{"compound": "Fe2 Mn1 Ni4 Pt1", "space_group": "P4/mmm, no. 123", "method": "PBEsol+SOC", "electronic DOS in a window of about ±0.2 eV centered on the Fermi energy [states/eV per atom]": 1.004, "maximum site-projected spin moment [μB]": 2.866, "maximum on-site orbital magnetic moment (absolute value) [μB]": 0.074}
{"compound": "Ba4 Pd1", "space_group": "Pm-3m, no. 221", "method": "HSE06", "electronic DOS in a window of about ±0.2 eV centered on the Fermi energy [states/eV per atom]": 0.713, "Hill-averaged shear modulus GH [GPa]": 8.03, "Young's modulus E in the Hill approximation [GPa]": 20.21, "C11 [GPa]": 23.81, "C12 [GPa]": 9.02, "C44 [GPa]": 8.48}
{"compound": "Sb3 Si1", "space_group": "R-3m, no. 166", "method": "MS2", "electronic DOS in a window of about ±0.2 eV centered on the Fermi energy [states/eV per atom]": 0.393}
{"compound": "Ag2 Cu1 Ni3 Sn2", "space_group": "Pm, no. 6", "method": "vdW-DF-cx", "electronic DOS in a window of about ±0.2 eV centered on the Fermi energy [states/eV per atom]": 0.524}
{"compound": "As1 Ga2 In3 Sb4", "space_group": "R3m, no. 160", "method": "r2SCAN", "electronic DOS in a window of about ±0.2 eV centered on the Fermi energy [states/eV per atom]": 0.027}
{"compound": "C1 Si8 Sn1", "space_group": "R3m, no. 160", "system": "-2.4% strain applied along the [11-20] axis", "method": "HSEsol", "electronic DOS in a window of about ±0.2 eV centered on the Fermi energy [states/eV per atom]": 0.098, "total energy per atom referenced to zero strain [meV/atom]": 3.932, "σ (uniaxial, tension positive) [GPa]": -3.188}
{"compound": "Ru1 Si2", "space_group": "Fm-3m, no. 225", "method": "rSCAN", "electronic DOS in a window of about ±0.2 eV centered on the Fermi energy [states/eV per atom]": 0.701, "average electron speed at the Fermi level [10⁵ m/s]": 6.056}
{"compound": "HfMo3N4", "space_group": "C2/m", "method": "vdW-DF-cx", "electronic DOS in a window of about ±0.2 eV centered on the Fermi energy [states/eV per atom]": 0.355}
{"compound": "Cu1 Zn1", "space_group": "Pmmn, no. 59", "method": "r2SCAN", "electronic DOS in a window of about ±0.2 eV centered on the Fermi energy [states/eV per atom]": 0.256}
{"compound": "ordered Nb0.8Ta0.2W", "space_group": "P4/mmm, no. 123", "method": "optB88-vdW", "electronic DOS in a window of about ±0.2 eV centered on the Fermi energy [states/eV per atom]": 0.629}
{"compound": "B1 Rh6 Sc2", "space_group": "Fm-3m, no. 225", "method": "r2SCAN", "electronic DOS in a window of about ±0.2 eV centered on the Fermi energy [states/eV per atom]": 0.604}
{"compound": "Pb3 Se2 Te2 Zn1", "space_group": "Pmm2, no. 25", "system": "fixed Hg3ZnSe2Te2 cell", "method": "AM05", "electronic DOS in a window of about ±0.2 eV centered on the Fermi energy [states/eV per atom]": 0.410}
{"compound": "Mo1 Se6 Sn1 Zr1", "space_group": "P3m1, no. 156", "method": "HSE06", "electronic DOS in a window of about ±0.2 eV centered on the Fermi energy [states/eV per atom]": 0.149}
{"compound": "Ba3 Nd1 Zn4", "space_group": "P4/mmm, no. 123", "method": "PBEsol", "electronic DOS in a window of about ±0.2 eV centered on the Fermi energy [states/eV per atom]": 1.319, "spin polarization P close to the Fermi level [%]": 43.39, "maximum site-projected spin moment [μB]": 3.199}
{"compound": "Nb1 Se2 Te2 Ti1", "space_group": "P3m1, no. 156", "method": "rev-vdW-DF2", "electronic DOS in a window of about ±0.2 eV centered on the Fermi energy [states/eV per atom]": 0.615}
{"compound": "La1 O2", "space_group": "Fm-3m, no. 225", "method": "r2SCAN", "remark": "doubtful: a missing or small moment may come from starting with too little spin, or none", "electronic DOS in a window of about ±0.2 eV centered on the Fermi energy [states/eV per atom]": 1.902, "average electron speed at the Fermi level [10⁵ m/s]": 1.621, "E − E(C2/m) [meV/atom]": 354.3}